cobalt disilicide, A step (close-packed, with a square microfacet) on the (111) surface, CaF2 type, unreconstructed, intact Si-Co-Si terrace layer, step height 1 layer, vicinal plane (113), terrace width 5.4 Å, 3rd lowest-energy edge (PBEsol, midpoint μ), min. CN = 4 at Co, ΔN_Si = −1 per period vs. bulk + terraces by LDA on rescaled PBEsol geometries (remark: such dipoles came out smaller than the few measured ones) => electric dipole moment of one repeat length of step (positive for work function change ΔΦ < 0) 0.543 D